Crystal, Symmetry, System, Method, Crystal density [g/cc], Mean nearest-neighbour distance [angstrom], Unit-cell edge length a [angstrom], c [angstrom]
Sn2ZrS6, "P-31m, no. 162", "P-31m ordered phase, 33% dissimilar pairs", HSE06+D3, 4.097, 2.559, 6.333, 12.16